PBEsol ΔSCF on r²SCAN+rVV10 geometries gives a surface Hf atom (bonded to 5 O, and to O of the adsorbate; 0.8 Å below the adsorbate-free surface's top heavy atom) beside reacted O3 (split into O2 (on Hf) and O (on Hf and O)) on clean m-HfO2(001) (surface coverage 0.95 nm⁻²) (remark: its lab check passed, but had no case like this; the surface is metastable, as it has a lower form; other products may be lower; less sure for a transition metal in a compound) a ΔEB(Hf 4f7/2) relative to the substrate line of -0.11 eV.